{"formula": "the (21-33) twin boundary in hcp Zr", "xc": "DFT-r2SCAN", "remark": "not checked against measurements", "ideal work of cleavage of the bulk crystal on the GB planes [J/m^2]": 3.67}
{"formula": "(1̄12) twin boundary of monoclinic ZrO₂", "xc": "DFT-r2SCAN", "remark": "not checked against measurements", "ideal work of cleavage of the bulk crystal on the GB planes [J/m^2]": 3.01}
{"formula": "Σ33 (714)[11-2] symmetric tilt grain boundary in diamond-cubic Si", "xc": "DFT-r2SCAN", "remark": "not checked against measurements", "ideal work of cleavage of the bulk crystal on the GB planes [J/m^2]": 3.29}
{"formula": "Σ33(225) symmetric tilt grain boundary with a [11̄0] tilt axis in BCC Ta", "xc": "DFT-r2SCAN", "remark": "not checked against measurements", "ideal work of cleavage of the bulk crystal on the GB planes [J/m^2]": 5.84}
{"formula": "the (20-23)[1-210] symmetric tilt grain boundary in hcp Ti", "xc": "DFT-r2SCAN", "remark": "not checked against measurements", "ideal work of cleavage of the bulk crystal on the GB planes [J/m^2]": 3.95}
{"formula": "the Σ19 (116)[1-10] symmetric tilt grain boundary in bcc Fe", "xc": "DFT-r2SCAN", "remark": "not checked against measurements", "ideal work of cleavage of the bulk crystal on the GB planes [J/m^2]": 5.03}
{"formula": "the Σ19 (32-50)[0001] symmetric tilt grain boundary in hcp Ru", "xc": "DFT-r2SCAN", "remark": "not checked against measurements", "ideal work of cleavage of the bulk crystal on the GB planes [J/m^2]": 7.01}
{"formula": "(101̄4) twin in WC-type MoP", "xc": "DFT-r2SCAN", "remark": "not checked against measurements", "ideal work of cleavage of the bulk crystal on the GB planes [J/m^2]": 5.60}
{"formula": "the Σ25 (430)[001] symmetric tilt grain boundary in fcc Au", "xc": "DFT-r2SCAN", "remark": "not checked against measurements", "ideal work of cleavage of the bulk crystal on the GB planes [J/m^2]": 2.23}
{"formula": "(415̄2) twin in WC-type TaN", "xc": "DFT-r2SCAN", "remark": "not checked against measurements", "ideal work of cleavage of the bulk crystal on the GB planes [J/m^2]": 6.60}
{"formula": "[12̄10]-tilt (101̄5) symmetric grain boundary in hexagonal close-packed hafnium", "xc": "DFT-r2SCAN", "remark": "not checked against measurements", "ideal work of cleavage of the bulk crystal on the GB planes [J/m^2]": 4.11}
{"formula": "the Σ5 (001) twist grain boundary in CsCl-type RuAl", "xc": "DFT-r2SCAN", "remark": "not checked against measurements", "ideal work of cleavage of the bulk crystal on the GB planes [J/m^2]": 5.59}
{"formula": "Σ83 (119)[1-10] symmetric tilt grain boundary in fluorite CoSi2", "xc": "DFT-r2SCAN", "remark": "not checked against measurements", "ideal work of cleavage of the bulk crystal on the GB planes [J/m^2]": 5.07}
{"formula": "Σ11 (332)[1-10] symmetric tilt grain boundary in diamond-cubic Ge", "xc": "DFT-r2SCAN", "remark": "not checked against measurements", "ideal work of cleavage of the bulk crystal on the GB planes [J/m^2]": 2.49}
{"formula": "Σ13 (320)[001] symmetric tilt grain boundary in rutile TiO2", "xc": "DFT-r2SCAN", "remark": "not checked against measurements", "ideal work of cleavage of the bulk crystal on the GB planes [J/m^2]": 2.56}
{"formula": "the Σ43 (335)[1-10] symmetric tilt grain boundary in fcc Ag", "xc": "DFT-r2SCAN", "remark": "not checked against measurements", "ideal work of cleavage of the bulk crystal on the GB planes [J/m^2]": 2.04}
{"formula": "Σ27 (115)[1-10] symmetric tilt grain boundary in diamond-cubic C", "xc": "DFT-r2SCAN", "remark": "not checked against measurements", "ideal work of cleavage of the bulk crystal on the GB planes [J/m^2]": 14.45}
{"formula": "Σ41 (910)[001] symmetric tilt grain boundary in fcc Al", "xc": "DFT-r2SCAN", "remark": "not checked against measurements", "ideal work of cleavage of the bulk crystal on the GB planes [J/m^2]": 2.22}
{"formula": "β-Sn (503)[010] symmetric tilt grain boundary", "xc": "DFT-r2SCAN", "remark": "not checked against measurements", "ideal work of cleavage of the bulk crystal on the GB planes [J/m^2]": 0.90}
{"formula": "the Σ59 (553)[1-10] symmetric tilt grain boundary in rock-salt HfN", "xc": "DFT-r2SCAN", "remark": "not checked against measurements", "ideal work of cleavage of the bulk crystal on the GB planes [J/m^2]": 4.88}